Within HSE06, interstitial Fe (Feᵢ) diffusion in c-silicon (path: the lowest for long-range travel, charge 0) is found to have a migration barrier of 0.72 eV.

V_Al-V_Li divacancy in Al₃Li (Pm3̄m) was studied in RPBE (remark: the same calculation in r2SCAN missed its lab check on diffusion in compounds; its lowest form is 2 × Li vacancy plus Li on Al's site), where its migration barrier equals 0.47 eV, its Ea of diffusion including the defect formation energy, stoichiometric compound at 300 °C equals 1.86 eV and its Em relative to the lowest metastable minimum on the path equals 0.39 eV.

Interstitial Au (Auᵢ) diffusion in titanium disilicide (Fddd) (cell setting with a < b < c) was studied in RPBE on r2SCAN geometries (remark: not checked against measurements), where its activation energy for migration in the [110] direction equals 0.83 eV, its Em (3D) equals 0.92 eV and its transition-state solution energy of Au, highest saddle, vs. elemental bulk Au equals 4.06 eV.

Within RPBE on r2SCAN geometries, vacancy-assisted Hf migration in titanium trialuminide (I4/mmm) (substitutional on the Al site, paired with V_Al) (remark: not checked against measurements; an upper bound; activation energies built on it missed their lab check) is found to have a barrier to migration parallel to the (001) plane of 1.58 eV, an upper bound on the 3D migration barrier of 2.13 eV and a peak energy of the highest impurity–vacancy exchange step, measured from the most strongly bound impurity–vacancy pair of 0.79 eV.

Interstitial Sn (Snᵢ) diffusion in ZB gallium arsenide (path: the lowest for long-range travel, charge +2) was studied in r²SCAN, where its migration barrier equals 1.25 eV.

a vacant Si site on the Rh/Si-terminated (010) facet of RhSi (structure type MnP) (ideal truncation of the bulk crystal) was studied in PBEsol (remark: the same calculation in r2SCAN missed its lab check on pure metals' adatoms; a lower path may exist), where its migration energy barrier in the [100] direction equals 1.42 eV, its activation energy Q for [100] diffusion, formation plus migration, at exact stoichiometry and 300 °C equals 2.25 eV, its hopping barrier across [100] equals 1.46 eV and its E_f + Em, diffusion ⊥ [100], stoichiometric, 300 °C equals 2.29 eV.

Interstitial B (Bᵢ) diffusion in sinoite (disilicon dinitride oxide) (path: the lowest for long-range travel within one plane, charge -1) was studied in PBEsol (remark: not checked against measurements), where its migration barrier equals 3.19 eV, its activation volume for migration (positive when the barrier increases with pressure) equals -2.1 Å³, its slope of migration energy vs. tensile biaxial strain in the (001) plane equals 123 meV/% and its strain coefficient of the migration energy under uniaxial tension along [100] equals 43 meV/%.

Within HSE06 on r2SCAN geometries, interstitial Al (Alᵢ) diffusion in molybdenum mononitride (Pnma) (axes b < c < a) (remark: not checked against measurements; the perfect host can distort, which makes this less sure; a hybrid on so coarse a k-mesh is unreliable in a metal) is found to have an activation energy for migration in the [010] direction of 2.60 eV.

Within r²SCAN, diffusion of the Ni self-interstitial along the Σ5 (310)[001] symmetric tilt grain boundary in fluorite NiSi2 (remark: not checked against measurements; the defect's lowest form includes an antisite, and might come apart) is found to have an energy barrier to migration along [13̄0] of 1.58 eV.

Interstitial W (Wᵢ) diffusion in zirconium nitride (Fm3̄m) was studied in PBEsol on r2SCAN geometries (remark: not checked against measurements), where its Em (3D) equals 1.52 eV and its transition-state solution energy of W, highest saddle, vs. elemental bulk W equals 12.29 eV.

Within RPBE, iridium-on-silicon-site plus silicon monovacancy pair in iridium monosilicide (Pnma) (remark: the same calculation in r2SCAN missed its lab check on diffusion in compounds; the perfect crystal would probably distort at 0 K; a lower path may exist; the crystal distorts easily, so it may depend on the cell) is found to have an a-axis diffusion barrier of 1.55 eV, a migration barrier along the a axis relative to the lowest metastable state on the path of 1.49 eV, a migration barrier along c of 1.55 eV and a migration barrier along the c axis relative to the lowest metastable state on the path of 1.49 eV.

a single Zr adatom on P6/mmm Zr₄Al₃(101̄1) with mixed Al/Zr termination (surface reconstructed within the as-cleaved cell, lowest-energy structure found) was studied in PBEsol (remark: the same calculation in r2SCAN missed its lab check on pure metals' adatoms; its lowest form is Zr on Al's site plus Al adatom), where its migration energy barrier in the [010] direction equals 0.51 eV, its activation energy Q for [010] diffusion, formation plus migration, at exact stoichiometry and 300 °C equals 1.49 eV, its saddle-point energy for migration along [010] relative to the path's lowest metastable state equals 0.23 eV, its hopping barrier across [010] equals 1.75 eV, its E_f + Em, diffusion ⊥ [010], stoichiometric, 300 °C equals 2.72 eV and its transition-state energy above the lowest-lying metastable state on the migration path across [010] equals 1.46 eV.

Interstitial Li (Liᵢ) diffusion in α-alumina (path: the lowest for long-range travel within one plane, charge +1) was studied in PBEsol (remark: not checked against measurements), where its migration barrier equals 2.46 eV.

An Au-site vacancy (VAu) in AuAl (P2₁/m) (lattice parameter β = 92 deg) was studied in r²SCAN (remark: this method missed its lab check on diffusion in compounds; a lower path may exist; the path runs obliquely to this direction), where its activation energy for migration across (100) equals 1.33 eV, its total diffusion activation energy, E_form + E_mig, across (100) in the stoichiometric crystal at 300 °C equals 2.08 eV, its activation energy for migration across (001) equals 1.33 eV and its total diffusion activation energy, E_form + E_mig, across (001) in the stoichiometric crystal at 300 °C equals 2.08 eV.

Interstitial Ni (Niᵢ) diffusion in cobalt disilicide (Fm3̄m) was studied in optB86b-vdW on r2SCAN geometries (remark: not checked against measurements), where its Em (3D) equals 2.74 eV and its transition-state solution energy of Ni, highest saddle, vs. elemental bulk Ni equals 2.07 eV.

Mo on Si's site paired with one Si vacancy in Mo3Si (Pm-3n) was studied in RPBE (remark: the same calculation in r2SCAN missed its lab check on diffusion in compounds), where its migration barrier equals 3.57 eV, its Ea of diffusion including the defect formation energy, stoichiometric compound at 300 °C equals 8.10 eV and its Em relative to the lowest metastable minimum on the path equals 3.06 eV.

Within r²SCAN, the osmium vacancy at the silicon-terminated (111) face of OsSi in the CsCl structure (without reconstruction, thermodynamically most stable termination) (remark: this method missed its lab check on pure metals' adatoms; a lower path may exist; uses lower magnetic states in which it wasn't relaxed; this ideal face wouldn't be stable in equilibrium) is found to have a migration barrier of 3.12 eV and an Arrhenius activation energy for diffusion (formation + migration), stoichiometric material at 300 °C of 3.53 eV.

Vacancy-assisted Mo migration in nickel monosilicide (Pnma) (at a Ni lattice site with a paired Ni vacancy, cell axes ordered b < a < c) was studied in PBEsol on r2SCAN geometries (remark: not checked against measurements; activation energies built on it missed their lab check), where its activation energy for migration in the [010] direction equals 2.04 eV, its upper bound on the 3D migration barrier equals 2.64 eV and its peak energy of the highest impurity–vacancy exchange step, measured from the most strongly bound impurity–vacancy pair equals 1.77 eV.

Within PBEsol, rhodium-on-aluminum-site plus aluminum monovacancy pair in rhodium aluminide (Pm3̄m) (remark: the same calculation in r2SCAN missed its lab check on diffusion in compounds) is found to have a migration barrier of 2.01 eV and an Ea of diffusion including the defect formation energy, stoichiometric compound at 300 °C of 5.42 eV.

Within r2SCAN+rVV10, diffusion of the Al self-interstitial in bulk NiAl (remark: the same calculation in r2SCAN missed its lab check; the defect's lowest form includes an antisite, and might come apart) is found to have a migration energy of 0.38 eV.

Co migration by the interstitial mechanism in TiTaN2 (I41/amd) (an ordered alloy) was studied in HSE06 on r2SCAN geometries (remark: not checked against measurements; a hybrid on so coarse a k-mesh is unreliable in a metal), where its activation energy for migration in the [010] direction equals 0.87 eV.

the Zr adatom on the Al/Zr-terminated (001) surface of CrB-type ZrAl (ideal truncation of the bulk crystal) was studied in RPBE (remark: the same calculation in r2SCAN missed its lab check on pure metals' adatoms; its lowest form is Zr on Al's site plus Al adatom; a lower path may exist; uses lower magnetic states in which it wasn't relaxed; this ideal face wouldn't be stable in equilibrium), where its hopping barrier across [100] equals 2.15 eV, its transition-state energy above the lowest-lying metastable state on the migration path across [100] equals 1.70 eV and its transition-state energy relative to the unreconstructed defect for migration perpendicular to [100] equals 1.19 eV.

Within rev-vdW-DF2, diffusion of the Si self-interstitial in bulk tetragonal MoSi2 (remark: the same calculation in r2SCAN missed its lab check) is found to have a migration energy of 0.37 eV.

Within HSE06 on r2SCAN geometries, vacancy-assisted Si migration in tantalum carbide (Fm3̄m) (substitutional on the Ta site, paired with V_Ta) (remark: not checked against measurements; a saddle isn't fully relaxed; a hybrid on so coarse a k-mesh is unreliable in a metal; activation energies built on it missed their lab check) is found to have an Em (3D) of 4.49 eV.